Within SevenNet-l3i5 (machine-learned potential), CdSb2PbO6 in R3 is found to have a bulk modulus B0 of 34 GPa.
Ba3OS2 in P-3m1 was studied in DFT (PBEsol), where its lowest ω_opt(Γ) (< 0 if imaginary) equals 53.96 cm-1, its direction-averaged optical dielectric constant equals 4.990, its zero-frequency electronic refractive index (directional average) equals 2.234 and its birefringence (ne − no) equals 0.013.
Na2RuZnC6N6 in Fm-3m was studied in hybrid DFT (HSE06), where its mass density equals 2.059 g/cm³, its mean NN distance equals 1.605 Å, its cell length a equals 10.59 Å and its average nearest-neighbor distance at the 24-coordinate Na site equals 3.791 Å.
Within DD-RSH-CAM, ZnRb2GeSe4 in I-42m (-1% biaxial strain parallel to (100)) is found to have a computed Eg of 3.38 eV.
Y4C2SbP in P-6m2 was studied in r²SCAN-L, where its average volume per atom equals 20.8 Å³/atom.
InSc2YP in P4/mmm was studied in DFT (PBEsol), where its average volume per atom equals 24.4 Å³/atom.
ordered Hf0.5Ti1.5MoPt in I4mm (+1.2% biaxial strain parallel to (110)) was studied in vdW-DF2, where its average volume per atom equals 17.8 Å³/atom.
In4PbP4Se in R3m was studied in r²SCAN+rVV10, where its computed min. direct gap equals 0.787 eV.